| formula | space group | method | result |
|---|---|---|---|
| GdPd$_{6}$Pt | Fm$\bar{3}$m | r2SCAN meta-GGA | formation energy from the elements -0.46 eV atom⁻¹ |
| MnTaO$_{2}$F$_{4}$ | P1 | r2SCAN+U | shear modulus μ 35 GPa; Young's modulus E 68 GPa |
| K$_{6}$Po$_{2}$Te | Immm | r2SCAN+rVV10 | magnetization M 0.00 Bohr magnetons per atom |
| LiMnPO$_{4}$ | Pna2$_{1}$ | r2SCAN+U | formation energy from the elements -2.51 eV atom⁻¹ |